First-principles data

1. Al3Ti (space group I4/mmm, tetragonal), bound He–vacancy pair, with the vacancy on the Al site,, lowest-energy Al site, He coordinated by 4 Ti and 8 Al: r2SCAN+rVV10 on rescaled r2SCAN geometries (remark: not checked against measurements) vacancy trapping energy of interstitial helium neglecting zero-point energy (positive when trapping is favorable) 2.58 eV, He–vacancy binding energy (relative to interstitial He, positive for attraction, with r2SCAN ZPE correction) 2.63 eV
2. Ni3Si (space group Pm-3m, cubic), bound He–vacancy pair, with the vacancy on the Si site,, He coordinated by 12 Ni: r2SCAN+rVV10 on rescaled r2SCAN geometries (remark: not checked against measurements) vacancy trapping energy of interstitial helium neglecting zero-point energy (positive when trapping is favorable) 3.57 eV, He–vacancy binding energy (relative to interstitial He, positive for attraction, with r2SCAN ZPE correction) 3.60 eV
3. Mo3Si (space group Pm-3n, cubic), bound He–vacancy pair, with the vacancy on the Si site,, He with 2 Mo and 4 Si neighbors, one Mo having left its site to become an antisite on the Si sublattice: PBEsol on rescaled r2SCAN geometries (remark: not checked against measurements) vacancy trapping energy of interstitial helium neglecting zero-point energy (positive when trapping is favorable) 3.11 eV, He–vacancy binding energy (relative to interstitial He, positive for attraction, with r2SCAN ZPE correction) 3.11 eV
4. AlIr (space group Pm-3m, cubic), bound He–vacancy pair, with the vacancy on the Ir site,, He coordination: 8 Al + 6 Ir: RPBE on rescaled r2SCAN geometries (remark: not checked against measurements; the real crystal is probably full of vacancies, unlike this ideal one) vacancy trapping energy of interstitial helium neglecting zero-point energy (positive when trapping is favorable) 4.08 eV, He–vacancy binding energy (relative to interstitial He, positive for attraction, with r2SCAN ZPE correction) 4.12 eV